First-principles data

Formula  System  Theory  Remark  Electric quadrupole coupling constant C_Q of the O-17 nucleus [MHz]  EFG asymmetry parameter η
amorphous InGaZnO4 (cooled at 270 K/ps)  O atom (bonded to 2 In and 2 Ga; 3.42 Å from the defect) at interstitial H (charge -1; as H on metal; nearest metals Zn at 1.6 Å, In at 1.8 Å, Zn at 3.0 Å, Ga at 3.2 Å and In at 3.3 Å)  r²SCAN  such values missed their lab check; a learned potential made the glass; usually not the lowest form at this charge; includes a lasting rearrangement of the glass  -3.03  0.48